A surface Hf atom (bonded to 6 O, and to Cl of the adsorbate; 3.2 Å below the adsorbate-free surface's top heavy atom) beside reacted SiMeCl3 (split into CH3Cl2Si (on O) and Cl (on Hf)) on amorphous HfO2 with 6.7 OH per nm² (coverage 0.84 per nm²) was studied in r2SCAN on r2SCAN+rVV10 geometries (remark: one small patch, and a learned potential made the glass; other products may be lower), where its initial-state Bader charge of Hf (no core hole) equals 2.63 e and its Bader charge on core-ionised Hf, counting the hole's positive charge equals 2.75 e.